First-principles data

At the revPBE level, a (111) film of Rh (about 9 Å thick, with Co for the outermost Rh) shows a density of states within about 0.2 eV of the Fermi level of 1.539 states/eV per atom, a spin polarisation near the Fermi level of -30.30 % and a largest spin moment on one atom of 2.049 μB.
At the DFT (r2SCAN) level, As4Ga3In3Sb2 (Cm, #8) shows an energy of formation of -0.32 eV per atom.
According to DFT-LDA, Ge substituting for P (site 1 of 2) in Mg3P2 (Ia-3) (1 in 16) (remark: doubtful) has a substitution energy of 2.44 eV.
According to DFT-LDA, a nanosheet of ordered W0.5Mo0.5S1.5Se0.5 (Pm, #6) (number of layers: 2) (remark: doubtful) has an electron affinity of 4.63 eV.